First-principles data

* Sc₄RhInGa₂ (10-10) (No. 166), film thickness 6.8 Å: r²SCAN surface energy 1.31 J/m2
* TaNb₂Mo₃ (010) (No. 35), film thickness 11.4 Å: GGA-PBEsol surface energy 2.79 J/m2
* LaPd₂Au (001) (No. 51), film thickness 6.8 Å: HSE (remark: doubtful: it includes the strain energy of another functional's geometry) surface energy 0.99 J/m2
* BaAuGa₂ (001) (No. 63), film thickness 7.2 Å: WC (remark: doubtful: it includes the strain energy of another functional's geometry) surface energy 0.79 J/m2
* ScNb2B4 (Immm), (010) surface, 8.4 Å film: optB88-vdW (remark: doubtful: it includes the strain energy of another functional's geometry) surface energy 3.78 J/m2
* IrPdSi₂ (010) (No. 26), film thickness 6.1 Å: PET-MAD-S 1.6 (machine-learned potential) surface energy 2.11 J/m2
* Ta₄In (100) (No. 12), film thickness 13.5 Å: PET-MAD-S 1.6 (machine-learned potential) surface energy 3.45 J/m2
* Rh₈Cu (110) (No. 139), film thickness 11.3 Å: HSE (remark: doubtful: it includes the strain energy of another functional's geometry) surface energy 2.44 J/m2
* Zr₃NbN₄ (11-20) (No. 166), film thickness 6.4 Å: r2SCAN+rVV10 surface energy 2.99 J/m2
* V3SiC (Pnma), (001) surface, 11.1 Å film: PET-OMAD-S (machine-learned potential) surface energy 2.72 J/m2
* Zr₂Ga (10-10) (No. 194), film thickness 16.7 Å: GGA-PBEsol surface energy 2.09 J/m2
* Cu3Au-type PtNi₃ (111), film thickness 4.2 Å: MEAM (force field) surface energy 1.61 J/m2